Q: What does MS2 give for alpha-GeTe (space group R3m)?
A: The C33 is 56.9 GPa, the C44 is 47.4 GPa and the C66 is 46.6 GPa.